When a random atom in low-density non-crystalline InGaZnO4 (mass density 5.53 g/cm³) (defect-free) is calculated with LAK ΔSCF on r²SCAN geometries (remark: not checked against measurements; a learned potential made the glass), the average O 1s chemical shift for oxygen bonded to 1 In, 1 Ga and 1 Zn (10 sites, relative to the mean oxygen binding energy in the defect-free film) is -0.14 eV, the average O 1s chemical shift for oxygen bonded to 1 In, 1 Ga and 2 Zn (4 sites, relative to the mean oxygen binding energy in the defect-free film) is 0.27 eV, the site-averaged Zn 2p CLS (16 sites, site BE minus mean Zn BE in the defect-free film) is 0.00 eV, the ΔBE(Zn 2p) relative to the Zn mean in the defect-free film (min of 16 sites) is -0.39 eV, the shift in Zn 2p core-electron binding energy (ΔCEBE) from the Zn average of the film without defects, maximum of 16 sites is 0.35 eV and the Zn 2p XPS BE shift variability between sites (1 SD, n = 16) is 0.22 eV.
When the N-terminated (10-11) surface of ε-phase TaN with a layer of adsorbed F atoms (1.12 nm² cell) is calculated with optB88-vdW//rev-vdW-DF2 (remark: not checked against measurements; the surface itself rearranges; at best metastable in rev-vdW-DF2; lies above a mixture of thinner and denser layers in rev-vdW-DF2; may be far too high, as forms that rebuild the surface were set aside), the average formation energy per adsorbed species at 18.8 per square nanometre, relative to F2 in the gas phase is -3.62 eV.